{"compound": "an isolated pair of neutral Kr and Rh atoms", "system": "lowest electronic state found, the interaction energy over the bare nuclei's repulsion", "method": "scalar-relativistic r2SCAN", "remark": "not checked against measurements", "screening function φ(0.3 Å)": 0.127, "screening function φ(0.35 Å)": 0.0997, "screening function φ(0.4 Å)": 0.0807, "screening function φ(0.45 Å)": 0.0645, "screening function φ(0.5 Å)": 0.0511, "screening function φ(0.6 Å)": 0.0338}
{"compound": "isolated H⁰–Ar⁰ atom pair", "system": "pair potential normalized to the Coulomb repulsion of the bare nuclei, lowest electronic state obtained", "method": "scalar-relativistic r2SCAN", "remark": "not checked against measurements", "screening function φ(0.05 Å)": 0.719, "screening function φ(0.07 Å)": 0.646, "screening function φ(0.1 Å)": 0.553, "screening function φ(0.125 Å)": 0.489, "screening function φ(0.15 Å)": 0.436, "screening function φ(0.2 Å)": 0.357}
{"compound": "isolated Se⁰–Re⁰ atom pair", "system": "pair potential normalized to the Coulomb repulsion of the bare nuclei, lowest electronic state obtained", "method": "scalar-relativistic r2SCAN", "remark": "not checked against measurements", "screening function φ(0.8 Å)": 0.0113, "screening function φ(0.9 Å)": 0.00778}
{"compound": "isolated Mg⁰–Ta⁰ atom pair", "system": "pair potential normalized to the Coulomb repulsion of the bare nuclei, lowest electronic state obtained", "method": "scalar-relativistic r2SCAN", "remark": "not checked against measurements", "screening function φ(0.6 Å)": 0.0329, "screening function φ(0.7 Å)": 0.0222, "screening function φ(0.8 Å)": 0.0157}
{"compound": "an isolated pair of neutral He and Cs atoms", "system": "lowest electronic state found, the interaction energy over the bare nuclei's repulsion", "method": "scalar-relativistic r2SCAN", "remark": "not checked against measurements", "screening function φ(0.8 Å)": 0.0358, "screening function φ(0.9 Å)": 0.0271, "screening function φ(1 Å)": 0.0210, "screening function φ(1.1 Å)": 0.0166, "screening function φ(1.2 Å)": 0.0132, "screening function φ(1.3 Å)": 0.0106}
{"compound": "isolated S⁰–Cl⁰ atom pair", "system": "pair potential normalized to the Coulomb repulsion of the bare nuclei, lowest electronic state obtained", "method": "scalar-relativistic r2SCAN", "remark": "not checked against measurements", "screening function φ(1.6 Å)": -9.51e-05, "screening function φ(1.8 Å)": -0.00123}
{"compound": "isolated Na⁰–Ir⁰ atom pair", "system": "pair potential normalized to the Coulomb repulsion of the bare nuclei, lowest electronic state obtained", "method": "scalar-relativistic r2SCAN", "remark": "not checked against measurements", "screening function φ(0.6 Å)": 0.0336, "screening function φ(0.7 Å)": 0.0229, "screening function φ(0.8 Å)": 0.0160}
{"compound": "isolated Ge⁰–W⁰ atom pair", "system": "pair potential normalized to the Coulomb repulsion of the bare nuclei, lowest electronic state obtained", "method": "scalar-relativistic r2SCAN", "remark": "not checked against measurements; lacks spin-orbit coupling, which matters here", "screening function φ(1 Å)": 0.00522, "screening function φ(1.1 Å)": 0.00362, "screening function φ(1.2 Å)": 0.00251, "screening function φ(1.3 Å)": 0.00174, "screening function φ(1.4 Å)": 0.00116, "screening function φ(1.5 Å)": 0.000751}